First-principles data

CsRb2Al3F12 in R-3m / DFT-r2SCAN / EFG tensor eigenvalue V_zz for Cs: -0.83 ×10²¹ V/m² / Cs-site field-gradient asymmetry parameter: 0.00 / size of the Cs NMR quadrupolar coupling C_Q: 0.068 MHz / highest ν_NQR(Cs): 0.015 MHz / EFG tensor eigenvalue V_zz for Rb: -4.92 ×10²¹ V/m² / Rb-site field-gradient asymmetry parameter: 0.00
Sr2MgAsP in Cmc21, orthorhombic / r²SCAN+rVV10 shifted to the HSE06 gap / refractive index in the long-wavelength limit: 2.69 / high-frequency dielectric constant ε_∞: 7.23 / real refractive index (589 nm): 3.11 / zero-frequency electronic birefringence Δn(0): 0.020 / 589 nm birefringence: 0.079 / lowest photon energy with direct absorption coefficient α_dir ≥ 1 μm⁻¹: 2.22 eV
CaMnFeP2 in I-4m2, tetragonal / DFT-r2SCAN / stiffness coefficient c11: 146 GPa / stiffness coefficient c12: 46.0 GPa / stiffness coefficient c13: 29.8 GPa / stiffness coefficient c33: 45.0 GPa / stiffness coefficient c44: 23.1 GPa / stiffness coefficient c66: 56.4 GPa
LaMgSiH in P4/nmm, tetragonal / DFT-r2SCAN / n(La 5d) per atom summed over filled states: 2.1 / band center ε_5d − E_F of occupied La states: -3.24 eV / n(La 4f) per atom summed over filled states: 0.2 / band center ε_4f − E_F of occupied La states: -2.14 eV / n(Si 3p) per atom summed over filled states: 3.7 / band center ε_3p − E_F of occupied Si states: -2.27 eV